Computed values

With HSE06 on r²SCAN geometries, we obtain for an In atom (bonded to 6 O; 3.49 Å from the defect) at interstitial H (charge -1; as H on metal; nearest metals Zn at 1.6 Å, Ga at 2.0 Å, Zn at 3.0 Å, Zn at 3.1 Å and In at 3.2 Å) in low-density amorphous InGaZnO4 (5.53 g/cm³) (remark: such values missed their lab check, which had only other elements; a learned potential made the glass; usually not the lowest form at this charge) a ¹¹⁵In NQCC (C_Q) of 236 MHz.